Simulation summary

Zirconium on the titanium site (next to 2 Ge, 2 Mo, 3 Si and 4 Ti) in Ti5Mo5Ge3Si3 (Cm) (1-in-10 replacement) was studied in GGA-PBEsol, where its density of states within about 0.4 eV of the Fermi level equals 0.576 states/eV per atom.